rev-vdW-DF2 run on CrNbSe4 (P2/m, #10), 2D slab, 2 layers finished: electronic density of states near the Fermi level (within about 0.2 eV) = 0.429 states/eV per atom, spin polarisation near the Fermi level = 11.06 %, highest spin moment of any atom = 2.479 μ_B
r2SCAN run on V2MnFe (P4/mmm, #123) (remark: doubtful) finished: electronic density of states near the Fermi level (within about 0.2 eV) = 0.425 states/eV per atom, mean magnitude of the group velocity on the Fermi surface = 4.635 10⁵ m/s, spin polarisation near the Fermi level = 40.45 %, highest spin moment of any atom = 2.927 μ_B
PBE run on TiTaAl2 (Pmmm), (110) surface, 6.9 Å film finished: electronic density of states near the Fermi level (within about 0.2 eV) = 1.031 states/eV per atom
PBE run on CaNiPI (R3m, #160), 2D slab, 2 layers finished: electronic density of states near the Fermi level (within about 0.2 eV) = 0.802 states/eV per atom, spin polarisation near the Fermi level = 10.00 %, highest spin moment of any atom = 0.274 μ_B